Computed values

At the PBEsol level, MoZn₄ (space group Im-3m) shows a formation energy per atom of 0.71 eV per atom. According to r²SCAN, SrCaMo2O8 (space group I-4) has a formation energy per atom of -2.76 eV per atom. At the MACE-MPA-0 (machine-learned potential) level, Ag3In2 (space group P-3m1) shows a formation energy per atom of -0.02 eV per atom. At the r²SCAN level, RuNi₂Al₃ (space group P-3m1) shows a formation energy per atom of -0.69 eV per atom. At the HSE06 level, AgCuSn (space group P-6m2) shows a formation energy per atom of 0.11 eV per atom. At the HSE06 level, Zn2GeSeS3 (space group Cm) shows a formation energy per atom of -0.69 eV per atom. According to vdW-DF-C09, NaBaAs (space group F-43m) has a formation energy per atom of -0.92 eV per atom. According to HSE06, Pt₅SnP (space group P4/mmm) has a formation energy per atom of -0.56 eV per atom. At the HSE06 level, Sr₂Sn₄SbAs₃ (space group Cm) shows a formation energy per atom of -0.55 eV per atom. According to LDA, Ta₂Ge (space group I4/mmm) has a formation energy per atom of -0.18 eV per atom. According to HSE06, Ta2Ru (space group I4/mmm) has a formation energy per atom of -0.44 eV per atom. At the r²SCAN level, In₃GaNAs₃ (space group R3m) shows a formation energy per atom of -0.03 eV per atom.